DFT results

[r2SCAN+rVV10] MoCoP (Pnma, orthorhombic), neutral Co vacancy (VCo), periodic cell with 24 atoms: density of states N(E) averaged over approximately EF ± 0.4 eV = 0.696 states/eV per atom
[HSE06] Mg2YPd3 (P4/mmm, tetragonal), Ca substituting for Y (CaY), sublattice concentration 1/4: density of states N(E) averaged over approximately EF ± 0.4 eV = 0.337 states/eV per atom
[r2SCAN+SOC] CaAu6Zn6 (P6/mmm, hexagonal): density of states N(E) averaged over approximately EF ± 0.4 eV = 0.320 states/eV per atom
[r2SCAN+rVV10] CoPtNiAl (Cm): density of states N(E) averaged over approximately EF ± 0.4 eV = 0.779 states/eV per atom, spin polarisation near the Fermi level = -44.59 %, maximum site-projected spin moment = 1.733 μB
[PBEsol] ordered PtGe0.5Si0.5 (Pmc2_1, orthorhombic): density of states N(E) averaged over approximately EF ± 0.4 eV = 0.260 states/eV per atom, Hill shear modulus = 67.99 GPa, Young's modulus (Voigt–Reuss–Hill average) = 181.1 GPa, ν (Hill average) = 0.332, polycrystalline longitudinal elastic wave velocity vl = 4.538 km/s, isotropic aggregate VS = 2.277 km/s
[rVV10] 1T-TiSe2: density of states N(E) averaged over approximately EF ± 0.4 eV = 0.387 states/eV per atom
[HLE17] Hf5MoN6 (P-62m, hexagonal): density of states N(E) averaged over approximately EF ± 0.4 eV = 0.337 states/eV per atom
[HSE06+D3(BJ)] MoVS3Te (P-6m2, hexagonal), Re substituting for Mo (Re_Mo) (next to 6 S), sublattice concentration 1/6: density of states N(E) averaged over approximately EF ± 0.4 eV = 0.206 states/eV per atom, spin polarisation near the Fermi level = 29.32 %, cell spin magnetic moment = 6.979 μB, maximum site-projected spin moment = 1.253 μB
[r2SCAN] Cu3AsS4 (I-42m), Ir substituting for As, 1 in 4: density of states N(E) averaged over approximately EF ± 0.4 eV = 0.217 states/eV per atom
[PBEsol] Sr6NbO8 (I4/mmm, tetragonal): density of states N(E) averaged over approximately EF ± 0.4 eV = 0.387 states/eV per atom
[rVV10] TaSe2 (P-6m2), C substituting for Se (site 1 of 4), 1 in 32 (remark: doubtful: the cells may differ in a second way, such as a distortion that only some of them made, so their differences needn't come from the stated change): density of states N(E) averaged over approximately EF ± 0.4 eV = 0.597 states/eV per atom
[OFR2] Ba2GaSi3 (Fmmm, orthorhombic): density of states N(E) averaged over approximately EF ± 0.4 eV = 0.485 states/eV per atom